Q: What does r²SCAN give for the barium yttrium ruthenium arsenide BaYRu4As4 in P4/mmm?
A: The weighted surface energy γ̄ (Wulff shape) is 1.08 J m⁻², the largest {hkl} Wulff area fraction is 30 %, the flatness of the Wulff polyhedron is 1.84, the crystal elongation from the Wulff construction is 1, the equilibrium morphology sphericity is 0.90 and the E_form (5 nm NP) is -0.615 eV per atom.

Task: estimate the rev-vdW-DF2 result for Sr4Sm4Ga3AlO16 in Cm (remark: 4f levels left out).
Answer: theoretical energy band gap 3.98 eV

Task: estimate the LDA result for the niobium germanide NbGe2 in Pnma.
Answer: ΔHf -0.33 eV per atom
Experiment gives NbGe2 (hexagonal, P6222) a formation enthalpy of -87.1 kJ/mol (298 K, derived from disproportionation temperature and thermodynamic data).

Task: estimate the r²SCAN result for the sodium tungsten nitride Na3W7N12 in P-31m.
Answer: modulus of rigidity (G) 144 GPa and Young's modulus E 353 GPa

Q: What does HSE06 give for Ca3Al2Hf2SiO12 in I4_122?
A: The theoretical energy band gap is 6.48 eV.

Task: estimate the r²SCAN result for HfTaB2C in R3m.
Answer: bulk modulus B 284 GPa

Task: estimate the r²SCAN result for Nb3ReAu2 in P2/m.
Answer: atomic volume 17.2 A^3/atom

Q: What does RPBE give for MnP-type PdGe (011)?
A: The Ead of H using RPBE is 0.03 eV.